First-principles data

compound & theory & Zr-Si distance (new bond in the first product) [Å] & Zr-Si Mayer bond order (new bond in the first product) & Hirshfeld charge on the Zr in the first product [e] & Si-N distance (new bond in the second product) [Å] & Si-N Mayer bond order (new bond in the second product) & Hirshfeld charge on the Si in the second product [e] \\
\hline
gas-phase silylation reaction Zr(N(CH₃)₂)4 + Si₂H₆ → Zr(N(CH₃)₂)3(SiH₃) + SiH₃N(CH₃)₂ & ωB97X-D3(BJ) & 2.74 & 0.88 & 0.56 & 1.72 & 1.11 & 0.34 \\